Calculated properties

Task: estimate the r2SCAN meta-GGA result for rhombohedral LiSc$_2$NbO$_6$ in R3.
Answer: lowest optical phonon at the zone centre (negative if imaginary) 167.1 cm⁻¹, mean electronic relative permittivity 4.292, long-wavelength refractive index (mean over directions) 2.072 and birefringence (extraordinary less ordinary index) -0.070

Q: What does GGA-PBEsol give for Pb2SnSSe2 in P-3m1 (-1% biaxial strain in the (10-10) plane)?
A: The lowest optical phonon at the zone centre (negative if imaginary) is 48.09 cm⁻¹.

Q: What does r2SCAN+D3(BJ)-ATM give for Rb2Li2ThO4 in C2/m?
A: The lowest optical phonon at the zone centre (negative if imaginary) is 47.56 cm⁻¹, the mean electronic relative permittivity is 3.227 and the long-wavelength refractive index (mean over directions) is 1.796.

Task: estimate the GGA-PBEsol result for TiW2Ir in P42/mmc.
Answer: lowest optical phonon at the zone centre (negative if imaginary) 88.50 cm⁻¹